Calculations on initially unpassivated InP(110) with hydrogen adsorbed to an areal density of 12.2 atoms/nm² (surface area of 1.47 nm² per cell) with r2SCAN+rVV10 (remark: a rebuilt layer, which a real surface needn't reach; from a provisional projection) yield an initial-state average ICOHP of the back bonds to In left unbroken, for surface P that gains 1 added H neighbors of -4.73 eV and an average P-In back-bond ICOHP after surface modification (unbroken bonds, surface P with 1 added H) of -4.34 eV.
With r2SCAN+rVV10, we obtain for initially bare bixbyite In2O3(111), after adsorbing 10.1 HBr per nm² (1.78 nm² cell) (remark: a rebuilt layer, which a real surface needn't reach; from a provisional projection) a mean O–In back-bond ICOHP on the unmodified surface (bonds that stay intact, surface O later lifted and bonded to 1 added H) of -3.15 eV and a post-modification average ICOHP of the intact back-bonds to In from a raised surface O coordinated to 1 added H of -3.82 eV.